Within rev-vdW-DF2//r2SCAN+rVV10, the etch step (*O)2SiF2 + HF(g) + HF(g) → (*O)SiF3 + *OH + HF(g) (HF breaking the Si-O back bond, with a second HF as the proton's relay) on amorphous SiO₂ surface with an OH density of 4.1 nm⁻² (Si site with initial d(Si–F) = 1.58, 1.58 Å and d(Si–O) = 1.59, 1.61 Å, 1.45 nm² supercell) (remark: not checked against measurements; a better way to the gas may need less; one patch of a glass that a learned potential made; one site of one small amorphous model; the reference surface relaxed to a lower form; the surface is metastable, as it has a lower form) is found to have a ΔE_des of the gaseous product of 0.68 eV.